Simulation summary

## monoclinic hafnium oxide, hafnium-site tantalum next to a hydrogen interstitial, net spin 0 μB at charge 0 and 1 μB at charge -1
DD-r2SCAN results
(0/−1) CTL above the VBM: 5.40 eV
(0/−1) CTL below the CBM: 1.18 eV

## indium phosphide [F-43m, cubic], In-site C at the 90° P-core Shockley partial, Burgers vector 1/6⟨112⟩, line along ⟨110⟩, glide plane (111), core structure: glide set, with the double-period reconstruction, one defect per 16.7 Å of line
HSE06 on r2SCAN geometries results
remark: not checked against measurements
equilibrium charge state q at the dislocation core for EF = E_VBM + Eg/2: 0.00 e
lowest-formation-energy charge state in the bulk crystal, EF at midgap: 1 e
(0/-1) transition level above the bulk valence band maximum for the defect at the dislocation core: 0.74 eV
Fermi level above the bulk VBM at which the defect in the bulk changes between charge states +1 and 0: 1.07 eV
Fermi level above the bulk VBM at which the defect in the bulk changes between charge states 0 and -1: 1.28 eV

## clean amorphous Al2O3, N atom (bonded to 2 C and Si, and to Al of the surface) of intact adsorbed SiMe3(NMe2), coverage 0.90 per nm²
r2SCAN ΔSCF on r2SCAN+rVV10 geometries results
remark: not checked against measurements; one small patch, and a learned potential made the glass; at best metastable, as a reacted form is lower
ΔBE(N 1s) vs. N bonded to 2 C and 1 Si in Me3SiNMe2(g): 1.78 eV
initial-state component of the N 1s chemical shift with respect to N with one Si and 2 C neighbours in N,N-dimethyltrimethylsilylamine vapour: 2.74 eV
final-state term of ΔEB(N 1s) relative to N bonded to 2 C and Si in gaseous (CH3)3SiN(CH3)2: -0.96 eV

## HI* → H* + I* on CH2CHCH2-precovered Mo(110) (2.7 CH2CHCH2/nm²), 1.12 nm² cell
optB88-vdW//rev-vdW-DF2 results
remark: the same calculation in rev-vdW-DF2 missed its lab check on clean surfaces' barriers; any barrier to entering the layer is left out
energy of the activated complex relative to the reactant in the gas phase: -0.50 eV